Computed values

| Crystal | Symmetry | Theory | Result |
|---|---|---|---|
| Co8 In1 Sc3 | P3m1 | r2SCAN | nearest neighbours (Co–Co) 2.41 Å; nearest neighbours (Sc–Co) 2.82 Å; nearest neighbours (Co–In) 2.85 Å |
| Cd1 Cl6 Mg1 Sn1 | P-31c | r²SCAN+rVV10 | nearest neighbours (Mg–Cl) 2.50 Å; nearest neighbours (Cd–Cl) 2.62 Å; nearest neighbours (Sn–Cl) 2.85 Å |
| F1 O4 Sr1 Tc1 | C2/m | r2SCAN | nearest neighbours (Tc–O) 1.70 Å; nearest neighbours (Sr–F) 2.32 Å |
| Br6 Cr1 Mn1 | C2/m | r²SCAN+U+rVV10 | nearest neighbours (Cr–Br) 2.51 Å; nearest neighbours (Mn–Br) 2.57 Å |
| N6 Sc5 V1 | C2/m | r2SCAN | nearest neighbours (V–N) 2.15 Å; nearest neighbours (Sc–N) 2.19 Å |
| Ba2 Fe3 O8 | P-1 | r²SCAN+U | nearest neighbours (Fe–O) 1.78 Å; nearest neighbours (Ba–O) 2.62 Å |
| Ag7 Zn1 | Fm-3m | r2SCAN | nearest neighbours (Ag–Ag) 2.88 Å; nearest neighbours (Ag–Zn) 2.88 Å |
| Rh2 Sn3 Y3 | Cmcm | r2SCAN | nearest neighbours (Rh–Sn) 2.63 Å; nearest neighbours (Y–Rh) 3.01 Å; nearest neighbours (Y–Sn) 3.16 Å |
| F6 Ga1 Li1 Sn1 | P312 | r2SCAN | nearest neighbours (Ga–F) 1.90 Å; nearest neighbours (Li–F) 2.01 Å; nearest neighbours (Sn–F) 2.42 Å |
| Fe1 Mn3 Te6 | R3 | r2SCAN | nearest neighbours (Fe–Te) 2.75 Å; nearest neighbours (Mn–Te) 2.76 Å |
| Mg1 Rb2 Sn1 | Cmcm | r2SCAN | nearest neighbours (Mg–Sn) 2.79 Å; nearest neighbours (Rb–Rb) 3.90 Å |
| Cs5 Np1 O5 | C2/m | r²SCAN+U | nearest neighbours (Np–O) 2.01 Å; nearest neighbours (Cs–O) 2.94 Å |